Computed values

formula	space group	case	method	α at 248 nm based on the HSE06 electronic structure [per μm]	ε∞ (HSE06-IPA)
GdSF	P4/nmm	wavelength: 248	HSE06 with independent particles	15.99	5.15
AuInSe2	R-3m	wavelength: 248	HSE06 with independent particles	83.61	7.17